compound & case & theory & Pt Hirshfeld charge (first reactant) [e] & second reactant's reacting Si–Cl bond length [Å] & Si-Cl Mayer BO (reacting bond, reactant 2) & Hirshfeld charge of the silicon atom in the second reactant [e] \\
\hline
gas-phase oxidative addition Pt(CH3)2(cod) + SiH2Cl2 → Pt(SiH2Cl)(CH3)2(cod)Cl & cod: 1,5-cyclooctadiene & ωB97X-D3(BJ) & 0.36 & 2.04 & 1.18 & 0.35 \\